First-principles data

magnesium hafnium arsenide (MgHfAs2) [R3m, no. 160], (11-20) face, 5.7-Å-thick slab by BEEF-vdW (remark: doubtful: it includes the strain energy of another functional's geometry) => surface energy γ 1.11 J m⁻²
strontium chloride (SrCl4) [P-1, no. 2], (100) face, 20.3-Å-thick slab by PBEsol+D3(BJ) (remark: doubtful: it includes the strain energy of another functional's geometry) => surface energy γ 0.28 J m⁻²